DFT results

r2SCAN run on Hf2(PO4)2(SeO4) [Cc] finished: energy separation between the two highest valence bands = 0.07 eV
r²SCAN+U run on Cs3Pu2Br9 [P-3m1] finished: DOS-weighted average of E − E_VBM over occupied Br 4p states = -1.94 eV
r2SCAN run on FrClO4 [Pnma] finished: Bader volume averaged over Fr sites = 41.0 Å³, Bader volume averaged over Cl sites = 5.5 Å³, Bader volume averaged over O sites = 18.0 Å³
r2SCAN run on Mg3AgAu [Pm-3m] finished: absorption cross section per particle volume (C_abs/V) for a small sphere immersed in water, 400 to 700 nm = 18 μm²/μm³, absorption cross section per particle volume (C_abs/V) for a small sphere immersed in water, 700 to 1350 nm = 2.2 μm²/μm³
r²SCAN+rVV10 shifted to the HSE06 gap run on C13H14O7 [C2/c] finished: zero-frequency electronic refractive index = 1.85, high-frequency dielectric constant = 3.44, refractive index n (λ = 589 nm) = 1.96, static electronic birefringence = 0.580, refractive-index anisotropy at 589 nm = 0.750, Abbe number (νd) = 9.0
r2SCAN run on Zr3Ge [P42/n] finished: Bader volume averaged over Zr sites = 19.7 Å³, Bader volume averaged over Ge sites = 25.4 Å³
r²SCAN+rVV10 run on KC6HO4Cl2·2H2O [P21/c] finished: K 3p electron count per atom (filled states) = 6.0, DOS-weighted average of E − E_VBM over occupied K 3p states = -11.74 eV, H 1s electron count per atom (filled states) = 0.4, DOS-weighted average of E − E_VBM over occupied H 1s states = -7.75 eV, C 2p electron count per atom (filled states) = 2.2, DOS-weighted average of E − E_VBM over occupied C 2p states = -5.93 eV
r2SCAN run on Mg2InSi [P21/m] finished: interband part of Im ε(ω) at a photon energy of 3 eV = 19, interband part of Im ε(ω) at a photon energy of 5 eV = 3.7
r2SCAN run on GaPO2S2 [C2] finished: zz component of the O electric-field-gradient tensor in its principal axis system = 11.1 ×10²¹ V/m², η of the EFG at O = 0.32, O NQCC (absolute value) = 6.85 MHz, highest nuclear quadrupole resonance frequency of oxygen = 2.02 MHz, zz component of the S electric-field-gradient tensor in its principal axis system = -16.6 ×10²¹ V/m², η of the EFG at S = 0.97
r²SCAN+U run on high-temperature clinopyroxene LiCrSi2O6 finished: d ln M/d ln V = 0.11, bulk modulus B = 134 GPa
HSE06 run on Ag3BrF5 [C2/m] finished: calculated minimum direct energy gap = 1.02 eV
r2SCAN run on Sc3ZrPd4 [R-3m] finished: modulus of rigidity = 37.8 GPa, Young's modulus = 103 GPa, lateral contraction ratio ν = 0.36, crystal density = 7.45 g cm⁻³, bulk modulus B = 121 GPa, universal anisotropy index A^U = 0.04
r²SCAN with spin–orbit coupling run on VCo5 [Cmmm] finished: m_orb(V) for M ∥ b = -0.017 Bohr magnetons, orbital magnetic moment of vanadium with spins along c = -0.021 Bohr magnetons
r2SCAN run on Ba2LaPtO6 [Fm-3m] finished: zz component of the Ba electric-field-gradient tensor in its principal axis system = 0.00 ×10²¹ V/m², zz component of the La electric-field-gradient tensor in its principal axis system = 0.00 ×10²¹ V/m², zz component of the Pt electric-field-gradient tensor in its principal axis system = 0.00 ×10²¹ V/m², zz component of the O electric-field-gradient tensor in its principal axis system = 8.68 ×10²¹ V/m², η of the EFG at O = 0.00, O NQCC (absolute value) = 5.37 MHz
r2SCAN run on BaLa2F8 [C2/m] finished: Ba 5p electron count per atom (filled states) = 5.9, DOS-weighted average of E − E_VBM over occupied Ba 5p states = -9.00 eV, La 5d electron count per atom (filled states) = 0.9, DOS-weighted average of E − E_VBM over occupied La 5d states = -2.22 eV, La 4f electron count per atom (filled states) = 0.2, DOS-weighted average of E − E_VBM over occupied La 4f states = -1.43 eV
r2SCAN run on Ca3(BO3)P [P63/mmc] finished: energy above the ground-state hull = 0.0 meV atom⁻¹, cohesive energy per atom = 5.65 eV atom⁻¹, crystal density = 2.66 g cm⁻³